Calculated properties

Calculations on the Ca-Au-Al-Cd compound Ca$_{4}$Au$_{4}$AlCd (Pmmm, no. 47) with DFT-PBEsol yield a density of states within about 0.2 eV of the Fermi level of 0.526 states/eV per atom.